DFT results

Task: estimate the DFT (r2SCAN) result for RbSbF4 (C2) (on the lattice of CsSbF4).
Answer: mean nearest-neighbour distance 2.146 Å and average nearest-neighbor distance at the 8-coordinate Rb site 3.079 Å

Task: estimate the DFT (r2SCAN) result for NbV2C2 (R-3m) (on the lattice of HfV2C2).
Answer: mean nearest-neighbour distance 2.079 Å and average nearest-neighbor distance at the 6-coordinate Nb site 2.258 Å

Q: What does hybrid DFT (HSE06) give for MgCdZn2S4 (I-42m) (+2.25% biaxial strain in the (001) plane, other dimensions held)?
A: The mean nearest-neighbour distance is 2.433 Å, the shortest center-to-vertex distance in the S coordination polyhedron is 2.405 Å and the distance from S to its farthest first-shell neighbor is 2.565 Å.

Task: estimate the DFT-PBEsol result for LaGaH4F2 (I4/mmm) (on the lattice of LuGaH4F2).
Answer: mean nearest-neighbour distance 1.764 Å and average nearest-neighbor distance at the 6-coordinate La site 2.143 Å

Task: estimate the DFT (r2SCAN) result for Hf3Sn (Pm-3n) (on the lattice of Ta3Sn).
Answer: mean nearest-neighbour distance 2.725 Å and average nearest-neighbor distance at the 14-coordinate Hf site 3.076 Å

Task: estimate the hybrid DFT (HSE06) result for Ga3Al2P2Sb3 (I-4m2) (+1.5% shear strain between [110] and [001]).
Answer: mean nearest-neighbour distance 2.503 Å, shortest center-to-vertex distance in the Al coordination polyhedron 2.429 Å and distance from Al to its farthest first-shell neighbor 2.630 Å

Task: estimate the DFT (r2SCAN) result for SrCaMg2Zn2Ge4 (C222) (+2% uniaxial strain along [001], other dimensions held).
Answer: mean nearest-neighbour distance 2.748 Å, shortest center-to-vertex distance in the Ca coordination polyhedron 3.333 Å and distance from Ca to its farthest first-shell neighbor 3.538 Å

Task: estimate the hybrid DFT (HSE06) result for YLuN2 (P-3m1) (+2.4% biaxial strain in the (0001) plane, other dimensions held).
Answer: mean nearest-neighbour distance 2.449 Å, shortest center-to-vertex distance in the Y coordination polyhedron 2.462 Å and distance from Y to its farthest first-shell neighbor 2.464 Å

Q: What does DFT (r2SCAN) give for Ba2MgBi2 (Cmc21) (-2.4% uniaxial strain along [010], other dimensions held)?
A: The mean nearest-neighbour distance is 3.178 Å, the shortest center-to-vertex distance in the Mg coordination polyhedron is 2.946 Å and the distance from Mg to its farthest first-shell neighbor is 3.098 Å.

Q: What does DFT (r2SCAN) give for Y4AlS3 (I4/mmm) (on the lattice of Y4InS3)?
A: The mean nearest-neighbour distance is 2.841 Å and the average nearest-neighbor distance at the 6-coordinate Al site is 2.879 Å.

Q: What does DFT (r2SCAN) give for TaZnGa2 (P4/mmm) (on the lattice of TaZnAl2)?
A: The mean nearest-neighbour distance is 2.770 Å and the average nearest-neighbor distance at the 12-coordinate Ga site is 2.783 Å.

Q: What does DFT (r2SCAN) give for Zr2V2S7Se (Cm) (on the lattice of Zr2Sn2S7Se)?
A: The mean nearest-neighbour distance is 2.395 Å and the average nearest-neighbor distance at the 6-coordinate V site is 2.477 Å.

Q: What does DFT (r2SCAN) give for Mn2FeCoNi2 (P3m1) (+4.5% shear strain between [11-20] and [1-100])?
A: The mean nearest-neighbour distance is 2.412 Å, the shortest center-to-vertex distance in the Co coordination polyhedron is 2.374 Å and the distance from Co to its farthest first-shell neighbor is 2.955 Å.

Q: What does DFT (r2SCAN) give for Ba2WCuO6 (I4/mmm) (+2% biaxial strain in the (001) plane, other dimensions held)?
A: The mean nearest-neighbour distance is 2.133 Å, the shortest center-to-vertex distance in the Cu coordination polyhedron is 2.050 Å and the distance from Cu to its farthest first-shell neighbor is 2.050 Å.

Task: estimate the DFT-PBEsol result for V3AuN (P4/mmm) (on the lattice of Mn3AuN).
Answer: mean nearest-neighbour distance 2.090 Å and average nearest-neighbor distance at the 2-coordinate V site 1.939 Å

Task: estimate the r2SCAN+D3(BJ) result for NbWMoSe6 (Cm) (-3% biaxial strain in the (010) plane, other dimensions held).
Answer: mean nearest-neighbour distance 2.516 Å, shortest center-to-vertex distance in the Mo coordination polyhedron 2.518 Å and distance from Mo to its farthest first-shell neighbor 2.523 Å

Task: estimate the r2SCAN+rVV10 result for Pb2ZnO2Cl2 (C2/m) (+3% biaxial strain in the (001) plane, other dimensions held).
Answer: mean nearest-neighbour distance 2.267 Å, shortest center-to-vertex distance in the Cl coordination polyhedron 2.697 Å and distance from Cl to its farthest first-shell neighbor 2.697 Å

Task: estimate the r2SCAN+D3(BJ) result for WV2S2Se4 (P3m1) (+1.5% shear strain between [11-20] and [1-100]).
Answer: mean nearest-neighbour distance 2.450 Å, shortest center-to-vertex distance in the W coordination polyhedron 2.420 Å and distance from W to its farthest first-shell neighbor 2.434 Å

Task: estimate the r2SCAN+D3(BJ) result for C4H6O2Se2 (P-1) (on the lattice of C4H6O2S2).
Answer: mean nearest-neighbour distance 1.224 Å and average first-shell bond length around the Se site 1.966 Å

Task: estimate the DFT (r2SCAN) result for Sc4InSnC2 (P-6m2) (on the lattice of Ti4InSnC2).
Answer: mean nearest-neighbour distance 2.358 Å and average nearest-neighbor distance at the 3-coordinate Sc site 2.174 Å

Q: What does DFT (r2SCAN) give for MoO2 (Pa-3) (+3.6% shear strain between [001] and [110])?
A: The mean nearest-neighbour distance is 2.030 Å, the shortest center-to-vertex distance in the Mo coordination polyhedron is 2.020 Å and the distance from Mo to its farthest first-shell neighbor is 2.075 Å.

Q: What does HSE06+D3 give for C4Cl3CoO4Ge (R3) (on the lattice of C4Cl3CoO4Sn)?
A: The mean nearest-neighbour distance is 1.502 Å and the average nearest-neighbor distance at the 4-coordinate Ge site is 2.201 Å.

Q: What does hybrid DFT (HSE06) give for MgB2GeO6 (R-3) (+1.5% shear strain between [1-100] and [0001])?
A: The mean nearest-neighbour distance is 1.498 Å, the shortest center-to-vertex distance in the O coordination polyhedron is 1.374 Å and the distance from O to its farthest first-shell neighbor is 1.375 Å.

Task: estimate the DFT (r2SCAN) result for Hf4MoN4 (I4/m) (on the lattice of Hf4ZrN4).
Answer: mean nearest-neighbour distance 2.260 Å and average nearest-neighbor distance at the 4-coordinate Mo site 2.335 Å